| compound | system | theory | remark | result |
|---|---|---|---|---|
| an isolated pair of neutral Zn and Os atoms | lowest electronic state found, relative to the separate atoms | scalar-relativistic Hartree-Fock | not checked against measurements | interaction energy (0.35 Å apart) 7954.5 eV; interaction energy (0.4 Å apart) 5384.2 eV; interaction energy (0.45 Å apart) 3778.1 eV; interaction energy (0.5 Å apart) 2717.6 eV; interaction energy (0.6 Å apart) 1437.8 eV; interaction energy (0.7 Å apart) 780.8 eV |
| pair of neutral F and Xe atoms in vacuum | lowest-lying state found, measured from the free-atom dissociation limit | scalar-relativistic MP2 | not checked against measurements | interaction energy (1.1 Å apart) 48.54 eV; interaction energy (1.2 Å apart) 29.46 eV; interaction energy (1.3 Å apart) 17.93 eV; interaction energy (1.4 Å apart) 10.92 eV; interaction energy (1.5 Å apart) 6.597 eV; interaction energy (1.6 Å apart) 3.883 eV |
| pair of neutral Sr and Nb atoms in vacuum | lowest-lying state found, measured from the free-atom dissociation limit | scalar-relativistic ωB97M-V | not checked against measurements | interaction energy (0.7 Å apart) 771.0 eV; interaction energy (0.8 Å apart) 486.3 eV; interaction energy (0.9 Å apart) 312.4 eV; interaction energy (1 Å apart) 202.6 eV; interaction energy (1.1 Å apart) 132.5 eV; interaction energy (1.2 Å apart) 86.99 eV |
| pair of neutral Ne and Lu atoms in vacuum | lowest-lying state found, measured from the free-atom dissociation limit | scalar-relativistic ωB97M-V | not checked against measurements | interaction energy (2 Å apart) 1.271 eV; interaction energy (2.2 Å apart) 0.708 eV; interaction energy (2.4 Å apart) 0.412 eV; interaction energy (2.6 Å apart) 0.246 eV; interaction energy (2.8 Å apart) 0.147 eV; interaction energy (3 Å apart) 0.085 eV |
| pair of neutral Sn and Bi atoms in vacuum | lowest-lying state found, measured from the free-atom dissociation limit | scalar-relativistic ωB97M-V | not checked against measurements; lacks spin-orbit coupling, which matters here | interaction energy (1.2 Å apart) 151.0 eV; interaction energy (1.3 Å apart) 98.03 eV; interaction energy (1.4 Å apart) 64.07 eV; interaction energy (1.5 Å apart) 41.94 eV; interaction energy (1.6 Å apart) 27.28 eV; interaction energy (1.8 Å apart) 10.77 eV |
| pair of neutral Ca and Fe atoms in vacuum | lowest-lying state found, measured from the free-atom dissociation limit | scalar-relativistic ωB97M-V | not checked against measurements | interaction energy (0.2 Å apart) 9805.2 eV; interaction energy (0.25 Å apart) 6096.6 eV; interaction energy (0.3 Å apart) 3930.2 eV; interaction energy (0.35 Å apart) 2629.5 eV; interaction energy (0.4 Å apart) 1833.3 eV; interaction energy (0.45 Å apart) 1329.7 eV |
| pair of neutral Ca and Ni atoms in vacuum | lowest-lying state found, measured from the free-atom dissociation limit | scalar-relativistic Hartree-Fock | not checked against measurements | interaction energy (0.2 Å apart) 10468.6 eV; interaction energy (0.25 Å apart) 6442.3 eV; interaction energy (0.3 Å apart) 4130.2 eV; interaction energy (0.35 Å apart) 2775.9 eV; interaction energy (0.4 Å apart) 1954.3 eV; interaction energy (0.45 Å apart) 1428.7 eV |
| pair of neutral Zr and Bi atoms in vacuum | lowest-lying state found, measured from the free-atom dissociation limit | scalar-relativistic r2SCAN | not checked against measurements | interaction energy (0.35 Å apart) 11119.5 eV; interaction energy (0.4 Å apart) 7657.0 eV; interaction energy (0.45 Å apart) 5363.8 eV; interaction energy (0.5 Å apart) 3849.5 eV; interaction energy (0.6 Å apart) 2134.2 eV; interaction energy (0.7 Å apart) 1257.2 eV |
| pair of neutral Ca and La atoms in vacuum | lowest-lying state found, measured from the free-atom dissociation limit | scalar-relativistic MP2 | not checked against measurements | interaction energy (0.4 Å apart) 3478.3 eV; interaction energy (0.45 Å apart) 2540.2 eV; interaction energy (0.5 Å apart) 1881.9 eV; interaction energy (0.6 Å apart) 1047.5 eV; interaction energy (0.7 Å apart) 624.9 eV; interaction energy (0.8 Å apart) 399.0 eV |
| pair of neutral Be and P atoms in vacuum | lowest-lying state found, measured from the free-atom dissociation limit | scalar-relativistic LDA | not checked against measurements | interaction energy (1.3 Å apart) 4.730 eV; interaction energy (1.4 Å apart) 2.142 eV; interaction energy (1.5 Å apart) 0.161 eV; interaction energy (1.6 Å apart) -1.064 eV; interaction energy (1.8 Å apart) -2.082 eV |
| pair of neutral B and Sc atoms in vacuum | lowest-lying state found, measured from the free-atom dissociation limit | scalar-relativistic PBE0 | not checked against measurements | interaction energy (1.4 Å apart) 2.236 eV; interaction energy (1.5 Å apart) 0.900 eV; interaction energy (1.6 Å apart) 0.019 eV; interaction energy (1.8 Å apart) -1.613 eV |
| an isolated pair of neutral Cu and Se atoms | lowest electronic state found, relative to the separate atoms | scalar-relativistic MP2 | not checked against measurements | interaction energy (1.3 Å apart) 21.19 eV; interaction energy (1.4 Å apart) 11.92 eV; interaction energy (1.5 Å apart) 5.988 eV; interaction energy (1.6 Å apart) 2.244 eV; interaction energy (1.8 Å apart) -1.426 eV; interaction energy (2 Å apart) -2.553 eV |